{"compound": "the gas-phase reaction ScCp2Cl → ScCp2 + Cl", "method": "PBE0-D3(BJ)", "interatomic distance from scandium to the chlorine atom of the leaving ligand in the reactant [Å]": 2.364, "total Wiberg-Mayer bond order to the leaving ligand": 0.77, "relaxed bond stiffness (inverse compliance) of the bond being cleaved [N/m]": 154, "net charge on the dissociating ligand in the undissociated reactant from Bader analysis [e]": -0.74, "electronic bond dissociation energy without fragment relaxation [kJ mol⁻¹]": 512}